compound	space group	case	method	remark	result
titanium carbide	Fm-3m, #225	S bound to the C vacancy, S uptake from H2S with H2 evolution, at a site bordered by 6 Ti, counting the cost of creating the vacancy by moving one C to its elemental phase	r2SCAN+rVV10 on rescaled r2SCAN geometries	not checked against measurements	solution energy (without zero-point energy) -0.24 eV; solution energy (with zero-point energy from r2SCAN) -0.30 eV
Ta2AlC	P6_3/mmc, #194	point defect Mn_{i}	RPBE on r2SCAN geometries	not checked against measurements	solution energy (against bulk Mn) 1.92 eV
ZrC	Fm-3m	Ir on Zr's site	PBEsol on r2SCAN geometries	not checked against measurements	solution energy (against bulk Ir and bulk Zr) 4.49 eV
trinickel silicide	Pm-3m, #221	point defect Ir_{Ni}, Δμi ≤ 0 and vacancy E_f ≥ 0 as the only bounds on the rich limits, no limits from other compounds	DFT-r2SCAN	not checked against measurements	solution energy (Ni-rich, Ir from bulk Ir) 0.36 eV; solution energy (Si-rich, Ir from bulk Ir) -0.22 eV
Ti	P63/mmc	Sb on Ti's site	PBEsol on r2SCAN geometries	not checked against measurements	solution energy (against bulk Sb) -1.34 eV
an extra Ni atom in amorphous ZnSnO3	-	charge +3, Fermi level at mid-gap, mean over cells' lowest sites	r2SCAN+rVV10 on r2SCAN geometries	not checked against measurements; a learned potential made the glass; charge or spin leaves the guest in some cells	solution energy (against bulk Ni) -0.76 eV; solution energy (against a free Ni atom) -5.61 eV
hafnium nitride	Fm-3m, #225	point defect Ir_{N}	optB86b-vdW on r2SCAN geometries	not checked against measurements	solution energy (against bulk Ir and N2) 6.72 eV
tantalum	Im-3m, #229	point defect He_{i}, preferred site, He with 4 neighboring Ta, referenced to gas-phase He	RPBE on rescaled r2SCAN geometries	not checked against measurements	solution energy (without zero-point energy) 3.64 eV; solution energy (with zero-point energy from r2SCAN) 3.73 eV
additional indium atom in the amorphous Ta40W35Si25 matrix	-	seeded in the largest open-volume sites and relaxed, site-averaged	RPBE on r2SCAN geometries	not checked against measurements; a learned potential made the glass; an estimate, as the glass settled further at some sites	solution energy (against bulk In) 2.28 eV
VN	P-6m2	Ir on V's site	DFT-r2SCAN	not checked against measurements	solution energy (against bulk Ir and bulk V) 5.35 eV
cobalt aluminide	Pm-3m, #221	P bound to the Co vacancy, 8 Al and 6 Co around the P atom, energy to form the vacancy counted, P2 gas as the P source, removed Co placed in a pure Co reservoir	r2SCAN+rVV10 on rescaled r2SCAN geometries	not checked against measurements; run without spin, though r2SCAN would give the crystal moments	solution energy (without zero-point energy) 1.55 eV; solution energy (with zero-point energy from r2SCAN) 1.57 eV
vanadium aluminum carbide	P6_3/mmc, #194	point defect B_{i}, energetically preferred site, surrounded by 3 Al and 3 V, B chemical potential from rhombohedral α-B	PBEsol on rescaled r2SCAN geometries	not checked against measurements	solution energy (without zero-point energy) 1.81 eV
additional phosphorus atom in the amorphous Hf41Si11N48 matrix	-	seeded in the largest open-volume sites and relaxed, site-averaged	RPBE on r2SCAN geometries	not checked against measurements; a learned potential made the glass	solution energy (against bulk P) -0.61 eV
nickel disilicide	Fm-3m, #225	point defect H_{i}, ground-state site, H source gas: H2	PBEsol on rescaled r2SCAN geometries	not checked against measurements	solution energy (without zero-point energy) 1.27 eV; solution energy (with zero-point energy from r2SCAN) 1.28 eV
additional tin atom in the amorphous TiO2 matrix	-	+2 charge state, Fermi level at the middle of the gap, averaged over supercells using the most stable site in each	DD-PBE0 on r2SCAN geometries	not checked against measurements; a learned potential made the glass	solution energy (against a free Sn atom) -4.67 eV
tantalum hemicarbide	P-3m1, #164	point defect Ru_{i}	PBEsol on r2SCAN geometries	not checked against measurements	solution energy (against bulk Ru) 5.70 eV